DFT results

At the DFT (LDA) level, a (10-10) slab of Ta2Ni3Al [#194] (4.2 Å film) (remark: doubtful: it includes the strain energy of another functional's geometry) shows a surface energy of 3.2 J m-2.
At the PET-MAD-S 1.6 (machine-learned potential) level, the (010) surface of BaCu2Al [Pmmn] (13.9 Å film) shows a surface energy of 1.0 J m-2.
At the r2SCAN+rVV10 level, a (110) slab of ZrPbO4 [#88] (7.4 Å film) shows a surface energy of 1.4 J m-2.
At the vdW-DF3-opt2 level, a (010) slab of Sc5GaN6 [#12] (14.1 Å film) (remark: doubtful: it includes the strain energy of another functional's geometry) shows a surface energy of 2.9 J m-2.
At the DFT (r2SCAN) level, a (100) slab of Y2ZrCo2 [#71] (7.5 Å film) shows a surface energy of 1.4 J m-2.
At the DFT (r2SCAN) level, a (11-20) slab of Ti4GaGeN2 [#187] (4.5 Å film) shows a surface energy of 2.1 J m-2.
According to DFT-PBEsol, a (100) slab of Sr3Al2SnGe [#44] (6.5 Å film) has a surface energy of 0.9 J m-2.
According to DFT (LDA), a (100) slab of Cr2CoC [#62] (7.7 Å film) (remark: doubtful: it includes the strain energy of another functional's geometry) has a surface energy of 4.0 J m-2.